formula & system & theory & remark & result \\
\hline
interstitial H near the interface of SiO2 on Si(001) (model 2) & 1.9 Å into the Si from interface 2, bonded to 2 Si at charge +1, bonded to 1 Si at charge -1 & TASK & one site in one model; the same calculation in HSE06 missed its lab check & effective correlation energy U_eff at charge state 0 0.21 eV \\
removal of one chlorine atom from an isolated RuCl(NH2) molecule to leave Ru(NH2) & - & PBE0-D3(BJ)//ωB97X-D3(BJ) & not checked against measurements & bond cleavage energy at 0 K 4.13 eV \\
Si & complex formed by a substitutional Ge dopant and an interstitial N atom, charge +1, Cs symmetry, local vibrational mode: the 2nd highest of 2 & r2SCAN & - & proportion of the vibrational mode's kinetic energy localised on the nitrogen of the defect 0.79; higher of the kinetic energy distribution (KED) fractions for the 2 silicon atoms 1.78 Å from the defect's nitrogen 0.10; lesser of the fractional contributions to the mode kinetic energy from the 2 Si neighbours 1.78 Å away from the N of the defect 0.09; vibration angle of the defect's N atom from a ⟨110⟩ direction 15 ° \\
amorphous InGaZnO4 of low density (4.75 g/cm³) & O atom (bonded to 1 In and 2 Ga; 3.53 Å from the defect) at interstitial H (charge -1; as H on metal; nearest metals Zn at 1.7 Å, In at 1.8 Å, Zn at 2.9 Å, In at 3.2 Å and Ga at 3.3 Å) & LAK on r²SCAN geometries & such values missed their lab check; a learned potential made the glass; usually not the lowest form at this charge & C_Q(¹⁷O) 4.87 MHz \\
electron-impact ion-pair formation from gas-phase MnOBr2 giving rearranged MnOBr⁺ and Br⁻ & - & PBE0-D3(BJ)//ωB97X-D3(BJ) & not checked against measurements & thermochemical threshold at 0 K 8.56 eV \\
reaction 11/3 TiSi2(s) + Ti(CH3)2Cp2(g) → 22/3 SiC(s) + 14/3 TiC(s) + 8 H2(g) & - & optB88-vdW//rev-vdW-DF2 & this method missed its lab check, putting depositions too far uphill & electronic reaction energy ΔEr -7.34 eV; ΔrG at 200 °C, pi = 1 bar for every gas -12.25 eV; ΔrG at 300 °C, pi = 1 bar for every gas -12.91 eV; ΔrG at 400 °C, pi = 1 bar for every gas -13.58 eV \\
the reaction Ru(dmbd)(CO)3* + O* → Ru(dmbd)(CO)2* + CO2* on Ru(0001) precovered with 7.5 O per nm² & 1.59 nm² cell, dmbd: 2,3-dimethylbutadiene & r²SCAN+rVV10//rev-vdW-DF2 & the same calculation in rev-vdW-DF2 missed its lab check on clean surfaces' barriers; an adsorbed state may be short-lived; the barrier may be too high, as the path starts above the reactants' lowest state; only an estimate, as no saddle converged & reaction barrier referenced to the separately adsorbed reactants 3.19 eV \\
added sodium atom in amorphous SiO2 with OH/Si = 1/6 & +1 charge state, average over supercells & DD-PBE0 on r²SCAN geometries & not checked against measurements; the glass is a bond-switching model & diffusion barrier for 10 Å of travel starting at the global-minimum site 0.57 eV \\
a Si vacancy near the interface of SiO2 on the polar faces of 4H-SiC & 3.2 Å into the 4H-SiC from interface 1, the Si face, (0001), of 4H-SiC against SiO2, at a site bonded to 4 C & r2SCAN & one site in one model; the same calculation in HSE06 missed its lab check & effective correlation energy U_eff at charge state -2 0.67 eV; effective correlation energy U_eff at charge state -3 0.50 eV \\
dissociation of CdS⁺ in vacuum into a neutral cadmium atom and a singly charged sulfur cation & - & ωB97M-V//ωB97X-D3(BJ) & not checked against measurements & ΔE_diss(0 K) 3.38 eV \\
W(110) with a terrace Br coverage of 0.9 nm⁻² & etch step *WBr + *Br → WBr2(g) (the W is an adatom, and takes Br from the terrace), cell area 1.13 nm² & r²SCAN+rVV10 & - & Bader charge of the reacting Br atom in the activated complex -0.56 e \\
SiMe4 adsorbed on bare TiN(100) & coverage 0.86 per nm², intact & r²SCAN+rVV10 & - & surface distortion energy 0.01 eV; adsorbate strain energy (distortion/interaction analysis) 0.07 eV; adsorbate-surface interaction energy relative to the deformed fragments -0.64 eV; nonlocal correlation contribution to the adsorption energy (dispersion) -0.39 eV \\
the reaction NH2* → NH* + H* on Si-terminated PtSi(011) (axes b < a < c) & - & rev-vdW-DF2 & - & N-H bond length in the transition state (breaking bond) 1.61 Å; magnitude of the imaginary vibrational wavenumber at the saddle point, slab kept rigid 1295 cm-1; net QTAIM charge on the adsorbate in the transition state -1.20 e; ZPE correction to the forward barrier -0.18 eV \\
polar orthorhombic (Pca21) ZrO2 with Ga on 6.25% of the cation sites and compensating vacancies on 1.56% of the O sites & (111) film at +1% biaxial strain, one quasi-random Zr30Ga2O63 cell & PBEsol & not checked against measurements & a 5.274 Å; lattice parameter b 5.053 Å; cell parameter c 5.075 Å \\
pair of neutral Cu and Sr atoms in vacuum & collision: head-on, energy: CM frame, electronic state: lowest found & scalar-relativistic LDA & not checked against measurements & closest-approach distance at 1 eV 1.872 Å; closest-approach distance at 3 eV 1.741 Å; closest-approach distance at 10 eV 1.519 Å; closest-approach distance at 30 eV 1.285 Å; closest-approach distance at 100 eV 1.024 Å; closest-approach distance at 300 eV 0.805 Å \\
amorphous In-Ga-Zn oxide (In:Ga:Zn = 2:1:1) & O atom (bonded to 1 In and 2 Ga; 2.72 Å from the defect) at an O vacancy holding one H (charge -1; as H on metal; the missing O was bonded to 3 In and 1 Zn; nearest metals Ga at 1.6 Å, In at 1.7 Å, In at 2.4 Å, Zn at 3.0 Å and In at 3.6 Å) & LAK on r²SCAN geometries & such values missed their lab check; a learned potential made the glass; metals trap two of the electrons, and in HSE06 such forms are almost never as stable as charge +1 & C_Q(¹⁷O) 4.38 MHz \\